DFT results

formula; space group; method; result
triclinic Fe₁₀O₉F₁₁; P1, no. 1; HSE06 hybrid DFT; "magnitude of the largest Fe magnetic moment within atomic spheres 3.93 Bohr magnetons; magnitude of the largest O magnetic moment within atomic spheres 0.30 Bohr magnetons"
monoclinic Rb₂Tl₂ZnF₆; C2/m, no. 12; r2SCAN meta-GGA; "Zn–F nearest-neighbor distance 2.01 Å; Tl–F nearest-neighbor distance 2.54 Å; Rb–F nearest-neighbor distance 2.73 Å"
NaGe; P21/c; r2SCAN shifted to the HSE06 gap; "refractive index for 589 nm light polarised parallel to the b-axis 4.19; n (λ = 589 nm, E at 21° to a) 4.26; refractive index (589 nm, 47° from c) 4.65"
monoclinic Ta₂O₃(TeO₃)₂; P2₁/c, no. 14; r2SCAN shifted to the HSE06 gap; "refractive index at 589 nm normal to the bc plane 2.10; refractive index for 589 nm light polarised parallel to the b-axis 2.10; index of refraction along c at a wavelength of 589 nm 2.12"
triclinic AgSbH₂F₈; P1̄, no. 2; r2SCAN + spin-orbit coupling; "spin-splitting energy ΔE (VB) 0.00 meV; linear-in-k valence-band spin-splitting parameter 0.00 eV Å; spin splitting of the conduction band 0.00 meV; spin-splitting parameter α of the conduction band 0.00 eV Å"
H-phase Ti₂CS; -; r2SCAN meta-GGA; "ε″ (interband, 0.5 eV) 59; ε″ (interband, 0.75 eV) 49; ε″ (interband, 1 eV) 36; ε″ (interband, 1.25 eV) 28; ε″ (interband, 1.5 eV) 17; ε″ (interband, 2 eV) 14"
Cu2AsPO7; Cm; r2SCAN+U; "principal component of the electric field gradient at the copper site -19.3 ×10²¹ V/m²; EFG asymmetry parameter η at the Cu site 0.51; Cu quadrupolar coupling constant CQ (absolute value) 103 MHz; frequency of the uppermost Cu NQR line 53.7 MHz; principal component of the electric field gradient at the arsenic site 16.1 ×10²¹ V/m²; EFG asymmetry parameter η at the As site 0.10"
tetragonal AgIn₃As₂Te₂; P4̄m2, no. 115; r2SCAN+rVV10; "number of 4d electrons per silver atom in filled states 9.9; barycentre of the filled part of the Ag 4d band referenced to the Fermi energy -3.99 eV; number of 5s electrons per indium atom in filled states 1.1; barycentre of the filled part of the In 5s band referenced to the Fermi energy -6.30 eV; number of 5p electrons per indium atom in filled states 1.7; number of 4s electrons per arsenic atom in filled states 1.5"
Ti3Pt2Ga3; P-62m; r2SCAN meta-GGA; "unscreened intraband plasma energy 3.19 eV; minimum unscreened plasma energy over polarizations 2.97 eV; lowest plasmon energy 14.58 eV; plasmonic quality factor −ε1/ε2 at 633 nm 0.11; solar energy absorption of an opaque layer 40 %; VLT (10 nm film) 22 %"
tetragonal AgCuIn₂S₄; I4̄2m, no. 121; r2SCAN meta-GGA; "S quadrupolar coupling constant CQ (absolute value) 12.3 MHz; frequency of the uppermost S NQR line 6.68 MHz"
orthorhombic FeAl₅; Pmma, no. 51; r2SCAN meta-GGA; magnetization M 0.00 μB per atom
tetragonal Ta₄WGeB₂; I4/mcm, no. 140; r2SCAN meta-GGA; atomic volume 13.9 A^3/atom
K2Ca(SO4)2; R-3m; r2SCAN meta-GGA; atomic volume 13.2 A^3/atom
monoclinic NiPtGa₂; C2/m, no. 12; r2SCAN meta-GGA; "free-carrier plasma frequency 4.90 eV; root-mean-square Fermi velocity 5.78 ×10⁵ m/s; bulk resistivity × electron mean free path 13.3 ×10⁻¹⁶ Ω m²; ħω_p,min 4.58 eV; maximum Drude plasma frequency 5.36 eV; ρλ along the most favorable axis 10.7 ×10⁻¹⁶ Ω m²"
tetragonal NpCl₄F; I4/m, no. 87; r2SCAN+rVV10; "avg. Bader vol. (Np) 16.8 Å^3; avg. Bader vol. (Cl) 32.4 Å^3; avg. Bader vol. (F) 16.2 Å^3"
rhombohedral PbLu₂Br₂; R3̄m, no. 166; r2SCAN+rVV10; "Lu–Br nearest-neighbor distance 2.93 Å; Pb–Lu nearest-neighbor distance 2.96 Å"